HSE06-D3(BJ)//r2SCAN+rVV10 run on (101) face of α-cristobalite (SiO2) bearing 4.9 single silanols (≡Si–OH) per square nanometre, reaction O-ZrCl3* + H → O-ZrCl2* + HCl (ligand's removal by a hydrogen atom; following O-H* + ZrCl4 → O-ZrCl3* + HCl; the grafted Zr is bonded to one O and one OH of the surface), 1.63 nm² cell (remark: not checked against measurements) finished: reaction energy (from the separated reactants to the separated products) = 0.32 eV, reaction energy (from the separated reactants to the adsorbed products, before desorption) = -0.23 eV, desorption energy of the gaseous product = 0.56 eV
RPBE on rescaled rev-vdW-DF2 geometries run on one germanium atom incorporated on the nickel sublattice of NiAl at 0.2 Å below the Al/Ni-terminated (110) face, Ge relaxes off the site (remark: the same calculation in rev-vdW-DF2 missed its lab check on pure metals) finished: substitution energy (Ge taken from solid Ge, Ni returned to ferromagnetic solid Ni) = 0.55 eV, segregation energy (from the like site 4.2 Å deep, negative if this site is favored) = -1.85 eV
RPBE//r2SCAN+rVV10 run on YF3(010), reaction Y(C2H5)* + 2 F* → Y vacancy + YF2(C2H5)(g) at a top Y atom (originally bonded to 8 F), 1.66 nm² cell (remark: not checked against measurements) finished: desorption energy of the etch product = 3.04 eV
DD-r2SCAN run on diamond cubic Si, interstitial Os atom, net spin 1 μB at charge +1 and 2 μB at charge 0 (remark: such barriers missed their lab check, and real ones can be far lower) finished: Marcus capture barrier (hole capture at charge 0) = 0.89 eV
PBEsol on r2SCAN geometries run on TiN (Fm-3m, #225), interstitial Mn atom (remark: not checked against measurements) finished: solution energy (against bulk Mn) = 6.69 eV
r2SCAN-D4/SMD//B3LYP-D4 run on hydrolytic cleavage of the Si–N bond in water, aided by H3PO4, at a SiF-NH vertex of the otherwise H-capped Si4(NH)6 cage used to model silicon nitride, 3 further explicit waters, etchant at 1 mol/L, an alternative to the lowest path found, associative path (remark: this method missed its lab check; ωB97M-V's Si-N barriers are far below those from measured etch rates) finished: Gibbs energy barrier at 25 °C (largest rise from the reactants or any minimum reached first) = 21.8 kJ/mol
rev-vdW-DF2 run on Ru(0001) with adsorbed Ru(C2H4)Cl(CO)3 (remark: a ligand is bound by another atom than usual; some starts fell apart, so it may be short-lived) finished: net Bader charge on the adsorbate = -1.27 e, work function change on adsorption (one adsorbate per 1.59 nm²) = -0.13 eV, highest harmonic wavenumber of the adsorbate = 3148 cm-1
DFT-HSE06 run on alpha-GeSe (Pnma, #62), P atom occupying a Se lattice site (remark: not checked against measurements) finished: highest stable charge = 0.00 e, lowest stable charge = -1 e